First-principles data

Compound & Case & Functional & Remark & Result \\
\hline
pristine copper (111) substrate & Cl atom (in Cl3Mo; bonded to Mo, and to Cu of the surface; one of 2 alike) of the adsorbed product of the step MoCl4* → MoCl3* + Cl* (earlier: MoCl5 dissociates at its bond to Cl), at a coverage of 1.14/nm² & r²SCAN+rVV10 & the product may have lower forms & d_Cl-Mo 2.36 Å; adsorbate–surface Cl–Cu bond length 2.41 Å; height h above the top non-H atom of the adsorbate-free slab 2.5 Å \\
bare diamond(100), with symmetric dimers (2×1) & Cl atom (bonded to Mo) of intact adsorbed MoO2Cl2, at a coverage of 0.99/nm² & r²SCAN+rVV10 & partly dissociated, with a bond stretched by over 18% & d_Cl-Mo 2.34 Å; height h above the top non-H atom of the adsorbate-free slab 3.2 Å \\
α-cristobalite SiO$_{2}$(101) surface with 4.9 single silanol groups per nm² & Cl atom (in Cl3HMoO2; bonded to Mo; accepting 2 H bonds from O; one of 2 alike) of the adsorbed product of the step O-MoCl4* + H2O2 → O-MoCl3(OOH)* + HCl (earlier: MoCl5 binds at O-H and loses Cl as HCl), at a coverage of 0.61/nm² & r²SCAN+rVV10 & the product may have lower forms & d_Cl-Mo 2.44 Å; length of the shortest hydrogen bond accepted from O (H to acceptor) 2.18 Å; height h above the top non-H atom of the adsorbate-free slab 1.7 Å \\